Within r2SCAN+rVV10, TiSi (space group Cmmm) is found to have an electronic density of states near the Fermi level (within about 0.4 eV) of 0.542 states/eV per atom. Within AM05, an Al-for-Ga substitution in Zr2PdGa (space group P4/mmm, tetragonal) (25% Al) is found to have an electronic density of states near the Fermi level (within about 0.4 eV) of 0.747 states/eV per atom. A neutral Ge-on-I antisite (site 1 of 2) in Sr4GeTeI2 (space group P2/m) (32-atom cell, from the pure elements) was studied in r2SCAN, where its formation enthalpy equals 3.49 eV. A two-dimensional structure of W2Mo3S9Se was studied in r2SCAN (remark: doubtful), where its VBM depth below vacuum equals 5.87 eV. A two-dimensional structure of Sb2CrS6 (space group C2/m, monoclinic) (2 layers) was studied in HSE06, where its vacuum work function equals 5.56 eV. The (110) surface of RhCoAl2 (space group Fm-3m) (12.3 Å film) was studied in WC, where its vacuum work function equals 4.95 eV. An In-for-Pd substitution in TaPd (space group P4/nmm, tetragonal) (1 in 16) was studied in PBEsol, where its substitution energy E_sub equals 1.38 eV. Within rVV10, ZrSn3S7Se (space group P1, triclinic) is found to have a lattice parameter along the a axis of 3.748 angstrom, a b-axis lattice constant of 6.542 angstrom and a lattice parameter c of 12.26 angstrom. Within rVV10, a two-dimensional structure of AsP (space group C2/m, monoclinic) (3 layers) is found to have an E_vac − E_CBM of 4.53 eV. A neutral vacancy on the Ni sublattice in UNi2P2 (space group I4/mmm, tetragonal) (25-atom cell, from the pure elements) was studied in LDA, where its formation enthalpy equals 0.89 eV. the (110) Ga2V2O7 surface (space group C2/m, monoclinic) (14.6 Å film) was studied in r2SCAN, where its γ_surf equals 0.78 J m-2. A neutral vacancy on the Pt sublattice in V6PtGa (space group Pm-3, cubic) (32-atom cell, from the pure elements) was studied in WC (remark: doubtful: it includes the strain energy of another functional's geometry), where its formation enthalpy equals 4.99 eV.